Computed values

Crystal; System; Functional; Remark; ³⁹K isotropic hyperfine coupling constant A_iso [MHz]; b for ³⁹K (A∥ = a + 2b) [MHz]
alpha-quartz O2Si; complex of Al on the Si site and an interstitial K atom (Al_{Si}–K_{i}), charge +1, spin 1/2, about C1 symmetry, nucleus: K with 8 O at 2.42 to 3.09 Å, part of the defect, 3.24 Å from the atom with the most spin; DD-PBE0 on HSE06 geometries; "HSE06, which gave the structure, may spread the hole too far; the isotropic part lacks core polarization"; -0.26; 0.06